DFT results

[PBEsol] ZnPbSe2 [P4/mmm]: calculated E_g = 0.00 eV
[HSE06] La3Cu [P4/mmm], (110) surface, 10.3 Å film: calculated E_g = 0.00 eV
[OFR2] monoclinic Co₂Ir₃Al₅ [C2/m]: calculated E_g = 0.00 eV
[HSEsol] monoclinic La₂PdNiCu (010) [P2₁/m], 4.1 Å film: calculated E_g = 0.00 eV
[HSE12s] monoclinic AsTe [C2/m]: calculated E_g = 0.00 eV
[vdW-DF3-opt1] rhombohedral H₃SBr [R3m] (remark: doubtful: it relaxed to a cell whose proportions differ from the given one's by over 8%): calculated E_g = 4.29 eV
[LDA] ScAl2Si2 [P-3m1], (10-11) surface, 9.3 Å film: calculated E_g = 0.00 eV
[MS0] monoclinic HfSn₇B₄N₄ [Cm]: calculated E_g = 0.00 eV
[HISS] hexagonal LaRuIn [P-62m]: calculated E_g = 0.00 eV
[PBEsol] orthorhombic CdHgTe₂ (100) [Pnma], 11.6 Å film: calculated E_g = 0.91 eV
[HSE06] orthorhombic GaAlAs₂ (100) [Imm2], 7.4 Å film: calculated E_g = 0.00 eV
[HSE06] hexagonal YPd₂Sb (10-10) [P6₃/mmc], 11.7 Å film: calculated E_g = 0.00 eV